First-principles data

orthorhombic SiGe (space group Imm2, #44), (010) surface, slab thickness 19.4 Å, H-passivated by DFT-PBEsol => centre-to-centre vertical distance between the film's highest and lowest atoms other than hydrogen 16.92 Å, shortest distance between non-H atoms 2.339 Å
SnGe (space group P21/m), (010) surface, 6.6 Å film, hydrogen-capped by DFT-PBE => centre-to-centre vertical distance between the film's highest and lowest atoms other than hydrogen 4.488 Å, shortest distance between non-H atoms 2.477 Å
monoclinic silicon (Si) (space group C2/m, #12), (001) surface, slab thickness 11.1 Å, H-passivated by DFT-PBE => centre-to-centre vertical distance between the film's highest and lowest atoms other than hydrogen 10.28 Å, shortest distance between non-H atoms 2.327 Å
hexagonal-diamond germanium, (0001) surface, slab thickness 6.7 Å, H-passivated by DFT-PBE => centre-to-centre vertical distance between the film's highest and lowest atoms other than hydrogen 4.081 Å, shortest distance between non-H atoms 2.476 Å
zinc-blende silicon carbide, (110) surface, slab thickness 7.7 Å, H-passivated by DFT-PBE => centre-to-centre vertical distance between the film's highest and lowest atoms other than hydrogen 6.177 Å, shortest distance between non-H atoms 1.879 Å
monoclinic SnSi₃ (space group C2/m, #12), (100) surface, slab thickness 6.6 Å, H-passivated by DFT (r2SCAN) => centre-to-centre vertical distance between the film's highest and lowest atoms other than hydrogen 4.392 Å, shortest distance between non-H atoms 2.349 Å
SnSiGe2 (space group I-42d), (110) surface, 6.2 Å film, hydrogen-capped by DFT-PBEsol => centre-to-centre vertical distance between the film's highest and lowest atoms other than hydrogen 4.281 Å, shortest distance between non-H atoms 2.384 Å
tetragonal SnSi₂Ge₃ (space group I4̄m2, #119), (100) surface, slab thickness 6.1 Å, H-passivated by DFT-PBE => centre-to-centre vertical distance between the film's highest and lowest atoms other than hydrogen 4.174 Å, shortest distance between non-H atoms 2.406 Å
trigonal Si₂GeSn (space group P3m1, #156), (112̄0) surface, slab thickness 6.1 Å, H-passivated by DFT-PBEsol => centre-to-centre vertical distance between the film's highest and lowest atoms other than hydrogen 4.289 Å, shortest distance between non-H atoms 2.355 Å
SnGe3 (space group P3m1), (11-20) surface, 8.4 Å film, hydrogen-capped by DFT-PBE => centre-to-centre vertical distance between the film's highest and lowest atoms other than hydrogen 6.495 Å, shortest distance between non-H atoms 2.482 Å
lonsdaleite (carbon) (space group P6₃/mmc, #194), (0001) surface, slab thickness 12.5 Å, H-passivated by DFT (r2SCAN) => centre-to-centre vertical distance between the film's highest and lowest atoms other than hydrogen 10.90 Å, shortest distance between non-H atoms 1.527 Å
monoclinic Ge₂Si (space group C2/m, #12), (100) surface, slab thickness 17.8 Å, H-passivated by DFT (r2SCAN) => centre-to-centre vertical distance between the film's highest and lowest atoms other than hydrogen 15.78 Å, shortest distance between non-H atoms 2.349 Å